## amorphous InGaZnO4 (a-InGaZnO4), Ga atom (bonded to 4 O; 2.68 Å from the defect) at interstitial H (charge -1; as a hydroxyl; nearest metals Ga at 2.4 Å, Ga at 2.5 Å, Ga at 2.7 Å, In at 2.8 Å and Ga at 2.9 Å)
HSE06 on r2SCAN geometries results
remark: such values missed their lab check; a learned potential made the glass; it may ionize in a larger cell; metals trap two of the electrons, and in HSE06 such forms are almost never as stable as charge +1
C_Q(⁷¹Ga): 21.5 MHz